Computed values

r2SCAN run on tetragonal CuAc₂O₄ (I4/mmm) finished: K0 = 126 GPa